## MoPt₂ [#71], (010) in-plane biaxial strain of -1%
MS-PBEl results
electronic density of states near the Fermi level (within about 0.2 eV): 0.569 states/eV per atom
mean Fermi velocity ⟨vF⟩: 5.749 10⁵ m/s
strain energy per atom: 4.703 meV per atom
mean in-plane normal stress in the tension-positive convention: -5.070 GPa

## Ba₃MnBi₂O₉ [#164]
HSE06 results
calculated band gap: 0.0 eV

## L12 TiAl3 [Pm-3m], +1.5% biaxial strain in the (001) plane, other dimensions held
MACE-MPA-0 (machine-learned potential) results
strain energy per atom: 5.311 meV per atom
mean in-plane normal stress in the tension-positive convention: 3.486 GPa

## C12H12Cl4AuN2 [P-1], at 1.5 GPa
HSE06+D3(BJ) results
calculated band gap: 0.0 eV

## ZnWO4 [P2/c]
PBEsol results
electron effective mass: 1.37 m_e

## W₃MoO₁₂ [#107], 12 GPa
PBEsol results
remark: doubtful
electron effective mass: 0.23 m_e

## alpha-AgGaO2 [R-3m]
LAK results
electron effective mass: 0.34 m_e

## W2TiMoTe8 [Pmm2]
LDA results
remark: doubtful: it includes the strain energy of another functional's geometry
enthalpy of formation: -0.2 eV atom⁻¹

## Nb₄B₂PtSe [#187]
RPA@r²SCAN results
enthalpy of formation: -0.6 eV atom⁻¹

## HfNi4S4 [I-42m], -0.5% biaxial strain in the (110) plane
r²SCAN results
atomic volume: 16 A^3/atom

## Hg₄STe₃ [#215]
PBE0 results
calculated direct band gap: 0.445 eV

## InAl₂N₂Sb [#156]
r²SCAN+rVV10 results
atomic volume: 18 A^3/atom